Calculated properties

Calculations on AuLi3B4C4 [P2/m] with DFT-PBE yield an average of the 18 shortest interatomic distances from the Au site of 2.781 Å.